crystal; space group; case; method; remark; result
m-hafnium oxide; -; complex formed by substitutional W on the Hf site and a H interstitial defect (W_{Hf}–H_{i}), spin state with total moment 1 μB for defect charge 0 and 2 μB for defect charge -1; r²SCAN; "from an extrapolated curve; such values missed their lab check"; "Franck–Condon relaxation energy in charge state -1 after a vertical transition from charge state 0 1.08 eV; Huang-Rhys parameter for charge state -1, from the relaxed geometry of charge state 0 34"
zinc blende Si0.5Ge0.5; -; substitutional Fe on the Si site (Fe_{Si}), chemically ordered alloy, total spin moment of 4 μ_B in the 0 charge state and 5 μ_B in the -1 charge state; r²SCAN; "the spin is unsure; depends on the cell's size; from an extrapolated curve; such values missed their lab check"; "Franck–Condon relaxation energy in charge state 0 after a vertical transition from charge state -1 0.02 eV; Huang-Rhys parameter for charge state 0, from the relaxed geometry of charge state -1 1.3"
alpha-Al2O3; R-3c; Cu on Al's site, net spin 1 μB at charge -1 and 0 μB at charge -2; HSE06; such values missed their lab check; "Franck–Condon relaxation energy in charge state -1 after a vertical transition from charge state -2 1.60 eV; Huang-Rhys parameter for charge state -1, from the relaxed geometry of charge state -2 41; effective phonon energy ħΩ in charge state -1, along the -1/-2 configuration coordinate 32 meV; Franck–Condon relaxation energy in charge state -2 after a vertical transition from charge state -1 1.53 eV; Huang-Rhys parameter for charge state -2, from the relaxed geometry of charge state -1 49; effective phonon energy ħΩ in charge state -2, along the -1/-2 configuration coordinate 25 meV"
bixbyite indium oxide; Ia-3; complex formed by a H interstitial defect and a native O interstitial (H_{i}–O_{i}), spin-polarized, total moment 1 μB at charge state +2 and 0 μB at charge state +1, not the lowest-energy structure but a metastable one at charge state +2; HISS; "the pair isn't bound at some charges; from an extrapolated curve; such values missed their lab check"; "Franck–Condon relaxation energy in charge state +2 after a vertical transition from charge state +1 1.45 eV; Huang-Rhys parameter for charge state +2, from the relaxed geometry of charge state +1 39"
low quartz (silica); -; complex formed by substitutional Al on the Si site and substitutional Zr on the Si site (Al_{Si}–Zr_{Si}), spin-polarized, total moment 2 μB at charge state +1 and 1 μB at charge state 0, not the lowest-energy structure but a metastable one at charge state 0; r²SCAN; "it has rearranged away from the named sites; the same atoms are lower as another defect; one charge would lose its carrier to a band; such values missed their lab check"; Franck–Condon relaxation energy in charge state 0 after a vertical transition from charge state +1 2.76 eV
diamond cubic Si; Fd-3m; C on Si's site next to interstitial F, net spin 1 μB at charge 0 and 0 μB at charge -1, in a metastable form at charge -1; HISS; "one charge is never the lowest (negative U); one charge would lose its carrier to a band; from an extrapolated curve; such values missed their lab check"; "Franck–Condon relaxation energy in charge state -1 after a vertical transition from charge state 0 0.13 eV; Huang-Rhys parameter for charge state -1, from the relaxed geometry of charge state 0 5.1"
rutile TiO2; P42/mnm; W on Ti's site, net spin 0 μB at charge +2 and 1 μB at charge +1; DD-r2SCAN; "depends on the cell's size; such values missed their lab check"; "Franck–Condon relaxation energy in charge state +2 after a vertical transition from charge state +1 1.02 eV; Huang-Rhys parameter for charge state +2, from the relaxed geometry of charge state +1 28; effective phonon energy ħΩ in charge state +2, along the +2/+1 configuration coordinate 30 meV; effective phonon energy ħΩ in charge state +1, along the +2/+1 configuration coordinate 27 meV"
3C-SiC; F-43m; Co on Si's site, net spin 4 μB at charge -1 and 3 μB at charge -2; r²SCAN; "the spin is unsure; such values missed their lab check"; "Franck–Condon relaxation energy in charge state -1 after a vertical transition from charge state -2 0.20 eV; Huang-Rhys parameter for charge state -1, from the relaxed geometry of charge state -2 2.3; effective phonon energy ħΩ in charge state -1, along the -1/-2 configuration coordinate 76 meV; Franck–Condon relaxation energy in charge state -2 after a vertical transition from charge state -1 0.20 eV; Huang-Rhys parameter for charge state -2, from the relaxed geometry of charge state -1 2.2; effective phonon energy ħΩ in charge state -2, along the -1/-2 configuration coordinate 76 meV"